Calculated properties

At the RPBE//r²SCAN+rVV10 level, the reaction O-Mn(EtCp)* + HCOOH → O-Mn(O2CH)* + EtCpH (co-reactant's ligand exchange; following O-H* + Mn(EtCp)2 → O-Mn(EtCp)* + EtCpH; the grafted Mn is bonded to one O and one OH of the surface) on α-cristobalite SiO2(101) with 4.9 single silanols per nm² (1.63 nm² cell) (remark: r2SCAN+rVV10 missed its lab check on barriers) shows an activation barrier, largest rise from a minimum to a saddle of 0.16 eV, a ΔE$_{TS}$ with reactants at infinite separation as reference of -0.03 eV, a reverse barrier (largest rise from a minimum to a saddle) of 0.79 eV and an energetic span of the reaction path, desorption included (largest rise from any state to a later one) of 0.16 eV.
According to rev-vdW-DF2//r²SCAN+rVV10, the reaction BCl2* + H* → BCl* + HCl(g) (elimination from an adsorbed fragment; the group's Cl leaves with the other site's H, and its B atom bonds to that site) at neighbouring atoms of two dimers in one row (Ge-BCl2 and Ge-H) on H/Ge(001)-(2×1), H-covered everywhere but the reaction site (slab model with a 2.56 nm² lateral cell) (remark: not checked against measurements; a higher saddle may lie on the way) has an activation energy of 2.33 eV and an E$_{a}$,rev (from adsorbed products) of 0.54 eV.
At the RPBE//r²SCAN+rVV10 level, the reaction O-Zr(OtBu)3* + H2O → O-Zr(OH)(OtBu)2* + tBuOH (co-reactant's ligand exchange; following O-H* + Zr(OtBu)4 → O-Zr(OtBu)3* + tBuOH; the grafted Zr is bonded to two O of the surface) on hydroxylated monoclinic ZrO2(-111), with 4.5 bridging OH per nm² (1.33 nm² cell) (remark: r2SCAN+rVV10 missed its lab check on barriers; a higher saddle may lie on the way; the barrier may be largely the molecule's release from another site) shows an E$_{act}$ (adsorbed reactants → TS) of 0.78 eV, a saddle-point energy relative to the reactant asymptote of 0.29 eV, an activation barrier for the reverse reaction, starting from the adsorbed products of 0.36 eV and an overall barrier for reaction and desorption, taken as the largest uphill energy difference from any earlier to any later state of 0.78 eV.
At the r²SCAN+rVV10 level, the etch step (*N)2(*NH)ZrF + HF(g) + H2O(g) → (*N)2ZrF2···*NH2 + H2O(g) (HF adding across the Zr-N back bond (to *NH), with H2O as the proton's relay; Zr in place of the reacting Si atom; the site also has a dative bond to *NH) on NH$_{2}$/NH-terminated β-Si$_{3}$N$_{4}$(0001) (6.0 NH$_{2}$/nm², 6.0 NH/nm²) (simulation box with 1.50 nm² in-plane area) (remark: this method missed its lab check on barriers; a proton is already shared or passed in the adsorbed state) shows an E$_{act}$ (adsorbed reactants → TS) of 0.51 eV.
According to r²SCAN+rVV10, the reaction N2H4(g) + CH3* → N2H3* + CH4(g) (exchange with a surface group; the molecule's H atom bonds to the surface group's C atom, and the rest of the molecule stays on the surface) at a surface Ga atom on otherwise bare GaN(10$\bar{1}$0) (adjacent N-H group, surface supercell of 1.32 nm²) (remark: not checked against measurements) has a barrier height referenced to the adsorbed state of 2.01 eV, a ΔE$_{TS}$ with reactants at infinite separation as reference of -0.17 eV and an E$_{a}$,rev (from adsorbed products) of 0.82 eV.
At the HSE06-D3(BJ)//r²SCAN+rVV10 with a CCSD(T) cluster correction level, the reaction Si-H* + AlH3(NMe3) → Si-AlH2(NMe3)* + H2 (ligand exchange on a hydrogen-ended surface) on Si(100)-(2×1), with one H on each dimer atom (1.18 nm² cell) (remark: not checked against measurements) shows an E$_{act}$ (adsorbed reactants → TS) of 1.50 eV, a saddle-point energy relative to the reactant asymptote of 1.01 eV and an activation barrier for the reverse reaction, starting from the adsorbed products of 1.52 eV.
At the rev-vdW-DF2//r²SCAN+rVV10 level, the ligand transfer O* + CCl4 → O-CCl3* + Cl*, which hands Cl to a top Ti atom (originally bonded to 5 O) on pristine anatase TiO$_{2}$(101) (periodic surface cell, 1.55 nm² in area) (remark: not checked against measurements; the saddle may be that of another motion) shows an E(TS) − E(adsorbed state) of 1.23 eV, a saddle-point energy relative to the separated reactants of 0.77 eV, an activation barrier in the reverse direction of 2.15 eV and an overall activation barrier (maximum energy increase from any state to a subsequent one) of 1.23 eV.